Calculated properties

optB86b-vdW run on InAlAs2 [R3m] finished: cell volume per atom = 25.8 Å³ per atom
r2SCAN run on BaCu2Te2 [Pnma] finished: calculated VBM–CBM gap = 0.81 eV
r2SCAN run on HfOs2P2 [P-3m1] finished: net spin moment = 0.00 μB/atom
r²SCAN+rVV10 run on C15 LaPt2 [Fd-3m] finished: ρ = 14.88 g/cm^3, E_hull (compound itself excluded from the hull) = -10 meV/atom, E_coh = 6.64 eV/atom, DOS at the Fermi level = 0.31 per eV per atom
PET-OMAD, anharmonic (SCPH), static frequency at 300 K, on a structure that the potential relaxed and DFT didn't run on B2SO6 [Ibam], temperature: 300 finished: static SCPH frequency of the lowest zone-center optical mode at 300 K using an MLIP = 52 cm⁻¹
r2SCAN run on MgSb [P63/mmc] finished: calculated VBM–CBM gap = 0.00 eV
r2SCAN run on CuS [Amm2] finished: ρ = 4.72 g/cm^3, E_hull (compound itself excluded from the hull) = 17 meV/atom, DOS at the Fermi level = 0.28 per eV per atom [experimental value: CuS (hexagonal, P63/mmc): density 4.6 g/cm³ (298 K)]
a switching path (energies and Berry phases in r²SCAN) run on Pb2DyNbO6 [R3] finished: intrinsic coercive electric field Ec = 5.1 MV/cm